Calculated properties

With r2SCAN molecular dynamics, we obtain for the recoil ejection of SiF from the surface of Si(110) with an on-top H monolayer (one per top Si) in which F replaces H at an areal density of 2.4 nm⁻² (kick along the outward normal to the group SiF as a whole, which has 3 Si-Si bonds to the surface and whose Si lies 1.31 Å below the highest atom, 1.25 nm² cell at 0 K, one trajectory after a recoil of 10.07 eV) a force on SiF at 8.34 fs (positive back toward the surface) of 3.18 eV/Å, a force on SiF at 17.09 fs (positive back toward the surface) of 4.10 eV/Å, a force on SiF at 27.59 fs (positive back toward the surface) of 4.05 eV/Å, a force on SiF at 39.59 fs (positive back toward the surface) of 2.69 eV/Å, a force on SiF at 53.09 fs (positive back toward the surface) of 1.91 eV/Å and a force on SiF at 71.09 fs (positive back toward the surface) of 1.14 eV/Å.